Task: estimate the PBE result for Cd3STe2 in I-4m2.
Answer: mean atomic volume 32.7 Å^3/atom

Task: estimate the PBE result for H_i^0 in HfZr3CN3 in No. 160 (periodic cell with 32 atoms).
Answer: D(E) averaged from about 0.4 eV below to about 0.4 eV above EF 0.297 states/eV per atom

Q: What does PET-OMat-S+D3(BJ) (machine-learned potential) give for Ga_i^0 in WZ gallium arsenide (36-atom supercell, As-rich conditions)?
A: The formation energy E_f is 2.35 eV.

Q: What does r²SCAN give for the (010) surface of W3MoSi8 in No. 65 (t_film = 3.9 Å)?
A: The work function φ is 4.53 eV.